Calculated properties

Mg₂Zn₂S₃Te in Cm, #8, (0 1 0) slab, 6.0 Å film | PBEsol | specific surface energy 0.45 J/m2
LaSeO₃F in P2₁/m, #11 | TASK | calculated VBM–CBM gap 5.56 eV
ZrVI₆ in P3̄1m, #162, neutral I vacancy (Vac_I), 24-atom cell | LDA (remark: not the ground state; doubtful: the moment doesn't fit the electron count, so bands are partly filled on this k-mesh) | net magnetic moment of the simulation cell (spin only) 7.73 μ_B | maximum site-projected spin moment 2.455 μ_B
Mg₃Ag₇Ga₂ in I4/mmm, #139, neutral Mg vacancy (V_Mg) (12-fold site), 24-atom cell | r²SCAN | mean radial displacement of the defect's first coordination shell (positive outward) -0.052 Å | greatest distance moved by any host atom 0.089 Å